First-principles data

Crystal	Symmetry	Method	Bulk modulus B [GPa]
MgSSeTe2Zn3	Amm2	GGA-PBEsol	54